CsCl-type InRh (Pm3̄m) was studied in r2SCAN meta-GGA, where its theoretical band gap equals 0.0 eV.
Within HSE06 hybrid DFT, orthorhombic AsO₄Ta (Pmna) is found to have a theoretical band gap of 3.8 eV.
Within HSE06 hybrid DFT, Bi2MgCdZnBr12 (P312) is found to have a theoretical band gap of 3.8 eV.
HgZnSi2As4 (I-4) was studied in HSE06 hybrid DFT, where its theoretical band gap equals 1.4 eV.
Within r2SCAN+U, Tl2WO6 (P2/c) is found to have a theoretical band gap of 1.5 eV.
orthorhombic La₂O₆U (Immm) was studied in HSE06 hybrid DFT, where its theoretical band gap equals 3.2 eV.
LiBe2BO4 (Pnma) was studied in an optimally tuned hybrid, where its theoretical band gap equals 11.3 eV.
tetragonal Ag₂F₆Te (P4₂/mnm) was studied in HSE06 hybrid DFT, where its theoretical band gap equals 4.0 eV.